Calculated properties

We ran r²SCAN on HfTiZr2S8 (hafnium titanium zirconium sulfide) (No. 12) and found that its crystal density is 4.074 g/cm^3, its mean nearest-neighbour (NN) spacing is 2.494 Å, its a-axis lattice constant is 12.37 Å, its unit-cell edge length b is 7.376 Å, its c is 7.159 Å and its lattice parameter β (conventional cell) is 123.9 deg. We ran GGA-PBE on InGaScAlO6 (No. 8) and found that its effective mass of electrons is 0.35 m_0. We ran EAM (force field) on B2 CuZr (remark: without LO-TO splitting) and found that its ω_max(Γ) is 191 cm⁻¹. We ran HSE06+D3(BJ) on InAlSe3 (indium aluminum selenide) (No. 194) (using the InAlS3 cell parameters) and found that its calculated minimum direct energy gap is 1.680 eV. When In3Ga2AlP6 (indium gallium aluminum phosphide) (No. 8) is calculated with SCAN, the hole effective mass (harmonic mean over directions) is 0.222 m_0. We ran r²SCAN on MnRuP2 (manganese ruthenium phosphide) (No. 11) (-4.5% (100) biaxial strain) and found that its DOS within ~0.2 eV of E_F is 0.264 states/eV per atom. We ran GGA-PBEsol on TaNb5AsP5 (No. 8) and found that its heat of formation is -1.04 eV per atom. When InScO3 (indium scandium oxide) (No. 194) is calculated with GGA-PBE, the a-axis lattice constant is 3.457 Å, the c is 12.69 Å, the crystal density is 5.254 g/cm^3 and the mean nearest-neighbour (NN) spacing is 2.101 Å. When YScInN3 (yttrium scandium indium nitride) (No. 44) (+5.4% shear deformation between [001] and [100]) is calculated with HSE06, the calculated bandgap energy is 2.27 eV. We ran rev-vdW-DF2 on YSc2Ga2N5 (yttrium scandium gallium nitride) (No. 71) (using the YSc2Al2N5 cell parameters) and found that its calculated bandgap energy is 0.81 eV. When tetragonal PbTiO3 (under 7.5 GPa pressure) is calculated with PBE0, the calculated bandgap energy is 3.41 eV. When Si (No. 206) (+3% (001) biaxial strain, out-of-plane dimension fixed) is calculated with GGA-PBE, the mean nearest-neighbour (NN) spacing is 2.353 Å, the smallest first-neighbour distance of silicon is 2.353 Å and the distance from Si to its farthest first-shell neighbor is 2.461 Å.